Calculated properties

Within r²SCAN, PuRuB$_{4}$ (space group Pbam, No. 55) is found to have an elastic tensor component C$_{11}$ of 495 GPa, an elastic tensor component C$_{12}$ of 95.4 GPa, an elastic tensor component C$_{13}$ of 121 GPa, an elastic tensor component C$_{22}$ of 500 GPa, an elastic tensor component C$_{23}$ of 120 GPa and an elastic tensor component C$_{33}$ of 396 GPa.

Mg$_{2}$CoRuAs$_{2}$ (space group Ibam, No. 72) was studied in r²SCAN, where its Co 3d partial density of states at the Fermi level per eV per Co atom equals 0.75, its Ru 4d partial density of states at the Fermi level per eV per Ru atom equals 0.97, its As 4s partial density of states at the Fermi level per eV per As atom equals 0.044 and its As 4p partial density of states at the Fermi level per eV per As atom equals 0.38.

V$_{2}$WCo$_{9}$ (space group R3m, No. 160) was studied in r²SCAN, where its DOS at E$_{F}$ with SOC equals 0.59 per eV per atom and its cohesive energy with SOC equals 4.86 eV/atom.

Within r2SCAN+U, BaSrFe4O8 (space group P-31m) is found to have a maximum spin moment within an atomic sphere of 3.65 μB, an average spin splitting within 1 eV below the valence band maximum of 0.014 eV, an average spin splitting within 1 eV above the conduction band minimum of 0.007 eV and an energy of the most stable non-altermagnetic spin configuration with respect to the most stable altermagnetic one of 0.1 meV per magnetic atom.